Computed values

## PbBi₂TiO₆ (space group Pmm2, orthorhombic)
PBEsol results
remark: doubtful
hole mass (harmonic mean over directions): 1.103 m_e

## Y3In2N5 (space group R-3m)
PBEsol results
hole mass (harmonic mean over directions): 0.432 m_e

## HgZn₅S₆ (space group P3m1, trigonal)
PBEsol+U results
hole mass (harmonic mean over directions): 0.584 m_e

## MoSeTe (space group P6₃mc, hexagonal)
PBE results
hole mass (harmonic mean over directions): 0.964 m_e

## HfZr₃O₈ (space group Amm2, orthorhombic), ε_biax = -1% in the (001) plane
PBEsol results
remark: doubtful
hole mass (harmonic mean over directions): 1.201 m_e

## MgSnAl₄O₈ (space group F-43m, cubic)
PBE results
remark: doubtful
hole mass (harmonic mean over directions): 1.647 m_e

## Ag₅Ti₂F₁₃ (space group C2/m, monoclinic)
PBE results
remark: doubtful
hole mass (harmonic mean over directions): 4.563 m_e

## Ti₂Pd₂AlP (space group R3m, rhombohedral)
r2SCAN results
remark: doubtful
hole mass (harmonic mean over directions): 0.857 m_e